near-interface H interstitial in the o-Hf0.5Zr0.5O2(100)/a-SiO2 stack, 4.1 Å into the orthorhombic Hf0.5Zr0.5O2 from interface 2, bonded to 1 O at charge +1, bonded to 1 Hf + 2 Zr at charge -1 by HISS (remark: one site in one model; its depth differs with its charge; the same calculation in HSE06 missed its lab check) => Fermi energy, from the orthorhombic Hf0.5Zr0.5O2 VBM, at which charge states +1 and -1 are equally stable 4.88 eV